{"formula": "an isolated pair of neutral B and Zn atoms", "case": "lowest electronic state found, spin-unrestricted", "xc": "scalar-relativistic r2SCAN", "net number of unpaired spins (0.1 Å apart)": 1, "net number of unpaired spins (0.125 Å apart)": 1, "net number of unpaired spins (0.15 Å apart)": 1, "net number of unpaired spins (0.2 Å apart)": 1, "net number of unpaired spins (0.25 Å apart)": 1, "net number of unpaired spins (0.3 Å apart)": 1}
{"formula": "an isolated pair of neutral Ca and Lu atoms", "case": "lowest electronic state found, spin-unrestricted", "xc": "scalar-relativistic CCSD(T)", "remark": "unlike r2SCAN's", "net number of unpaired spins (0.6 Å apart)": 1, "net number of unpaired spins (2.8 Å apart)": 3}